Within transition-state theory on r²SCAN+rVV10, MoCl5 adsorbed on a full inhibitor layer of hexafluoroacetylacetone (enol) (bound by Hhfac → C5HO2F6* + ½ H2; 2.0 per nm²) on bare tungsten(110) (1.48 nm² of surface per supercell) (remark: not checked against measurements; with estimated vibrations) is found to have an Arrhenius parameter E$_a$ of molecular desorption at 400 °C of 2.95 eV, a log10 of the prefactor of molecular desorption in s⁻¹ at 400 °C of 18.7, a log10 of the first-order rate constant for molecular desorption in s⁻¹ at 250 °C of -9.8, a log10 of the first-order rate constant for molecular desorption in s⁻¹ at 400 °C of -3.4 and a log10 of the first-order rate constant for molecular desorption in s⁻¹ at 550 °C of 0.6.